DFT results

Task: estimate the r2SCAN result for tetragonal Al2 Ba6 Mg21 (I4/mmm).
Answer: G-modulus 20 GPa and tensile modulus 47 GPa

Task: estimate the r2SCAN result for PtAg7 (Fm-3m).
Answer: bulk modulus K 121 GPa